When MgPbGeSnSe4 in Imma is calculated with hybrid DFT (HSE06) (remark: doubtful: it includes the strain energy of another functional's geometry), the energy of mixing from MgPb2SnSe4 and MgGe2SnSe4 in the Cmmm structure is 22.68 meV/atom.